First-principles data

IrCo3 (R-3m) by PBE → lattice constant a 2.611 Å, lattice constant c 24.72 Å, density 12.60 g/cm³, mean distance to the nearest neighbour 2.508 Å